Calculated properties

According to EAM (force field), AgCuAl (space group P21/m) has an atomic volume of 16 A^3/atom.
At the SevenNet-l3i5 (machine-learned potential) level, YbCr2Si2 (space group I4/mmm) shows an atomic volume of 16 A^3/atom.
At the DFT-PBEsol level, Sc2ZrAlC (space group P4/mmm) shows an atomic volume of 18 A^3/atom.
According to DFT (r2SCAN), Cu4Al (space group I4/m) has an atomic volume of 12 A^3/atom.
According to PET-OMAD-S (machine-learned potential), Y3PtZn2 (space group P-3m1) has an atomic volume of 21 A^3/atom.
According to DFT (r2SCAN), CdHg6SeTe6 (space group Imm2) has an atomic volume of 35 A^3/atom.
According to PET-OMat-S (machine-learned potential), Ba2IrPdIn4 (space group Amm2) has an atomic volume of 28 A^3/atom.
According to DFT-PBEsol, BaTiN2 (space group P4/nmm) has an atomic volume of 16 A^3/atom.
According to DFT (r2SCAN), Mg4Pt2PdIn (space group C2/m) has an atomic volume of 17 A^3/atom.
According to DFT-PBEsol, BaSn2O3 (space group Cmcm) has an atomic volume of 20 A^3/atom.
According to DFT-PBEsol, Cs4SnPb3Br12 (space group I4/m) has an atomic volume of 39 A^3/atom.
According to DFT (r2SCAN), Hf4Ni3Cu (space group Pm) has an atomic volume of 16 A^3/atom.
According to DFT-PBEsol, ordered Hf0.25Ti0.75O2 (space group Immm) has an atomic volume of 11 A^3/atom.
At the DFT (LDA) level, Cu2HgSiS4 (space group I-42m) shows an atomic volume of 18 A^3/atom.
At the DFT-PBEsol level, CaPd2SiP (space group I4mm) shows an atomic volume of 17 A^3/atom.
According to DFT (r2SCAN), VMoSi4 (space group Cmme) has an atomic volume of 13 A^3/atom.
According to DFT-PBEsol, Co3NiCu10 (space group C2) has an atomic volume of 11 A^3/atom.
At the hybrid DFT (HSE06) level, Zr5Ta3Rh (space group Imm2) shows an atomic volume of 20 A^3/atom.
At the HSE06+D3 level, ZrTeSe4 (space group C2/m) shows an atomic volume of 27 A^3/atom.
According to DFT (r2SCAN), Zn6S5Te (space group C2) has an atomic volume of 21 A^3/atom.
At the DFT (r2SCAN) level, CoNi3Au2Cu2N2 (space group Fmmm) shows an atomic volume of 11 A^3/atom.
According to r2SCAN+rVV10, NiO2 (space group P63mc) has an atomic volume of 10 A^3/atom.
At the PET-OMat-S (machine-learned potential) level, ordered MgSe0.5S2.5 (space group C2/c) shows an atomic volume of 21 A^3/atom.
According to r2SCAN+rVV10, Pd5AgSn3 (space group P63/mcm) has an atomic volume of 17 A^3/atom.